Calculated properties

Calculations on LaZnSi2 (P21/m) (-0.75% uniaxial strain along [100]) with BEEF-vdW yield a density of states within about 0.2 eV of the Fermi level of 0.374 states/eV per atom, an energy relative to the unstrained cell of 0.217 meV/atom and a uniaxial stress, positive in tension of -0.506 GPa.
Calculations on Fe$_7$Ni$_3$ (C2/m) (under uniaxial strain of +2% in the [001] direction, other dimensions fixed) with BEEF-vdW yield a density of states within about 0.2 eV of the Fermi level of 0.971 states/eV per atom, a spin polarisation near the Fermi level of -48.55 % and a largest spin moment on one atom of 2.520 μB.
With WC, we obtain for Ni$_6$Ga$_2$In (C2/m) a density of states within about 0.2 eV of the Fermi level of 0.824 states/eV per atom.
With DFT-HSE06, we obtain for Cu$_7$Sn$_3$ (C2/m) a density of states within about 0.2 eV of the Fermi level of 0.242 states/eV per atom.
With DFT (LDA), we obtain for La2Sc2HfZrPt4 (C222) (+2.25% shear strain between [100] and [001]) a density of states within about 0.2 eV of the Fermi level of 0.840 states/eV per atom.
Calculations on GeSi$_6$C (Amm2) with DFT-PBEsol yield a density of states within about 0.2 eV of the Fermi level of 0.129 states/eV per atom.
With DFT-PBEsol, we obtain for LaCo$_2$Ge$_2$ (I4/mmm) a density of states within about 0.2 eV of the Fermi level of 0.888 states/eV per atom.
With MVS, we obtain for V$_5$Se$_4$ (I4/m) a density of states within about 0.2 eV of the Fermi level of 0.738 states/eV per atom.
With DFT-PBEsol, we obtain for CoIrGeSi$_3$ (R3m) a density of states within about 0.2 eV of the Fermi level of 0.349 states/eV per atom, a shear modulus (Hill average) of 46.36 GPa, a Young's modulus (Hill average) of 127.4 GPa, an elastic constant C11 of 223.7 GPa, an elastic constant C12 of 130.9 GPa and an elastic constant C13 of 152.4 GPa.
Calculations on Sr$_4$Hg$_3$Ga (Pmm2) with r2SCAN+SOC yield a density of states within about 0.2 eV of the Fermi level of 0.796 states/eV per atom.
Calculations on Cu$_4$AgAl$_5$ (P4/mmm) (uniaxial strain ∥ [110]: -2.4%) with DFT-r2SCAN yield a density of states within about 0.2 eV of the Fermi level of 0.304 states/eV per atom.
Calculations on PbSi$_3$ (P$\bar{4}$m2) with r2SCAN+SOC yield a density of states within about 0.2 eV of the Fermi level of 0.042 states/eV per atom.
Calculations on V$_2$Au (C2/m) (under biaxial strain of +1% in the (100) plane) with DFT-PBEsol yield a density of states within about 0.2 eV of the Fermi level of 0.991 states/eV per atom, an energy relative to the unstrained cell of 2.189 meV/atom and a mean in-plane stress, positive in tension of 2.478 GPa.
Calculations on Ta$_2$Ti$_2$BiSb (I4mm) with DFT-HSE06 yield a density of states within about 0.2 eV of the Fermi level of 0.383 states/eV per atom.
With DFT-PBEsol, we obtain for titanium monocarbide (TiC) (P$\bar{6}$m2) (lattice parameters set to MoC values) a density of states within about 0.2 eV of the Fermi level of 0.217 states/eV per atom, an elastic constant C11 of 114.8 GPa, an elastic constant C12 of 470.7 GPa, an elastic constant C13 of 139.6 GPa, an elastic constant C33 of 548.1 GPa and an elastic constant C44 of -59.63 GPa.
Calculations on W2SeTe3 (Pm) (+2.25% biaxial strain in the (001) plane, other dimensions held) with mBEEF yield a density of states within about 0.2 eV of the Fermi level of 0.177 states/eV per atom.